First-principles data

Compound & Symmetry & System & Functional & Result \\
\hline
Mg3Al2Se6 & R3 & (11-23) surface & r²SCAN+rVV10 & specific surface energy 0.6 J/m^2 \\
NdPtAl & Pnma & - & r²SCAN & heat of formation -1.1 eV atom⁻¹ \\